Calculated properties

PBEsol on HSE06 geometries run on wurtzite GaN, Be_Ga–Fe_Ga pair, charge -1, spin 5/2, about C1 symmetry, nucleus: Ga with 4 N at 1.93 to 1.97 Å, 3.12 Å from the atom with the most spin, mean of 2 alike (remark: the isotropic part lacks core polarization) finished: isotropic ⁶⁹Ga hyperfine coupling a = 14.2 MHz, axial ⁶⁹Ga hyperfine coupling b (A∥ = a + 2b) = 1.38 MHz
PBEsol on HSE06 geometries run on monoclinic Ga2O3, Ca_Ga–N_O pair, charge +3, spin 1/2, on the O site with 3 Ga at a mean 1.91 Å and the Ga site with 6 O at a mean 2.00 Å, about C1 symmetry, nucleus: Ga with 3 O at 1.78 to 1.79 Å and 1 N at 2.24 Å, 2.24 Å from the atom with the most spin (remark: the isotropic part lacks core polarization) finished: isotropic ⁶⁹Ga hyperfine coupling a = -14.3 MHz, axial ⁶⁹Ga hyperfine coupling b (A∥ = a + 2b) = 3.68 MHz
HSE06 run on zinc-blende GaP (space group F-43m), N on P's site next to a vacancy of P, charge 0, spin 1/2, about C1 symmetry, nucleus: Ga with 1 N at 2.06 Å and 2 P at 2.44 to 2.45 Å, with the most spin (remark: this charge is never the stable one; the isotropic part lacks core polarization) finished: isotropic ⁶⁹Ga hyperfine coupling a = 2332 MHz, axial ⁶⁹Ga hyperfine coupling b (A∥ = a + 2b) = 68.2 MHz
PBEsol on HSE06 geometries run on zinc-blende GaAs (space group F-43m), Pd_Ga defect, charge 0, spin 3/2, about Td symmetry, nucleus: Ga with 4 As at 2.45 to 2.46 Å, 3.99 Å from the atom with the most spin, mean of 12 alike (remark: the ground state is unsure; the isotropic part lacks core polarization) finished: isotropic ⁶⁹Ga hyperfine coupling a = 14.6 MHz, axial ⁶⁹Ga hyperfine coupling b (A∥ = a + 2b) = 1.87 MHz
HSE06 run on rutile GeO2 (space group P42/mnm), Ga on Ge's site next to Si on Ge's site, charge 0, spin 1/2, about Cs symmetry, nucleus: Ga with 6 O at 1.89 to 2.08 Å, part of the defect, 2.08 Å from the atom with the most spin (remark: the isotropic part lacks core polarization) finished: isotropic ⁶⁹Ga hyperfine coupling a = -30.4 MHz, axial ⁶⁹Ga hyperfine coupling b (A∥ = a + 2b) = -0.59 MHz
r2SCAN on HSE06 geometries run on c-Si, Ga_Si–Cr_i pair, charge +1, spin 2, about Cs symmetry, nucleus: Ga with 4 Si at 2.33 to 2.54 Å and 1 Cr at 2.46 Å, part of the defect, 2.46 Å from the atom with the most spin (remark: the isotropic part lacks core polarization; in a test radical the isotropic part was over 25% off the all-electron value) finished: isotropic ⁶⁹Ga hyperfine coupling a = -17.8 MHz, axial ⁶⁹Ga hyperfine coupling b (A∥ = a + 2b) = -5.87 MHz
DD-PBE0 on HSE06 geometries run on w-AlN, Ga_Al–Mg_Al pair, charge 0, spin 1/2, about Cs symmetry, nucleus: Ga with 4 N at 1.92 to 1.96 Å, part of the defect, 1.96 Å from the atom with the most spin (remark: the isotropic part lacks core polarization) finished: isotropic ⁶⁹Ga hyperfine coupling a = -94.7 MHz, axial ⁶⁹Ga hyperfine coupling b (A∥ = a + 2b) = 2.37 MHz